the Pd-Pt-Co-Al compound Pd3Pt3CoAl2 [Cm] was studied in DFT (r2SCAN) (remark: doubtful: the cells may be in different spin or electronic states, so their differences needn't come from the stated change), where its mixing enthalpy with respect to Fmmm Pd6CoAl2 and Fmmm Pt6CoAl2 equals -9.111 meV per atom. the Pd-Pt-Co-Al compound PdPt5CoAl2 [Fmm2] was studied in SOGGA (remark: doubtful: it includes the strain energy of another functional's geometry), where its mixing enthalpy with respect to Fmmm Pd6CoAl2 and Fmmm Pt6CoAl2 equals 2.063 meV per atom. the Pd-Pt-Co-Al compound Pd4Pt2CoAl2 [Cm] was studied in SOGGA (remark: doubtful: it includes the strain energy of another functional's geometry), where its mixing enthalpy with respect to Fmmm Pd6CoAl2 and Fmmm Pt6CoAl2 equals -6.564 meV per atom.